Sc7Ge2Te2 [Imm2] / r2SCAN meta-GGA / V/N: 22.4 Å3/atom